r²SCAN+rVV10 gives Ag(331) surface a specific surface energy of 1.33 J/m². When Ag (Fm-3m) is measured, the mean surface energy is 1.14 J/m².

r2SCAN gives a dilute Co solute in Hf3N in R-3c a dilute heat of solution of Co of 0.92 eV, a solution energy of Co referenced to its chemical potential at saturation of 1.83 eV and a Co solute misfit volume ΔV of 11.3 Å^3.